Formula; Symmetry; Case; Method; Remark; Result
Ti2WRh; P4/mmm; (110) surface, 4.4 Å film; HSE06 hybrid DFT; doubtful: it includes the strain energy of another functional's geometry; surface formation energy 2.58 J/m²
(100)-oriented SrMgHfPt2 surface; I-4m2; 6.5 Å thin film; HSE06 hybrid DFT; -; WF 3.45 eV
Ba2BiNbO6; I4/m; substitutional Ti on the Nb site (Ti_Nb), 1 out of 4; r2SCAN meta-GGA; -; "unit-cell edge length a 6.001 Å; lattice parameter c 8.600 Å; mean dopant–neighbour distance over the 6 closest atoms 1.987 Å; per-atom volume change ΔV/V0 -1.729 %"
Mn2CoAl; F-43m; Hf substituting for Mn (next to 4 Co and 4 Mn), 1 in 16; GAM; -; computed energy gap between occupied and unoccupied states 0.000 eV
BiAlB2O6; C2; substitutional F on the O site (F_O) (site 2 of 3), 1 out of 24; DFT (PBEsol); -; "cell spin magnetic moment 1 Bohr magnetons; maximum local spin moment 0.163 Bohr magnetons"
(100)-oriented ordered In0.2Al0.8P surface; I-4; 13.1 Å thin film; HSE06 hybrid DFT; -; ionization potential 5.45 eV
MgSb4Te7; P-3m1; neutral Mg monovacancy (V_Mg), 48-atom supercell; DFT-LDA; -; computed energy gap between occupied and unoccupied states 0.000 eV
IrIn2; Fm-3m; neutral Ir self-interstitial (Ir_i), 24-atom host supercell, Ir-rich regime; r²SCAN-L; doubtful: it includes the strain energy of another functional's geometry; ΔEf -0.02 eV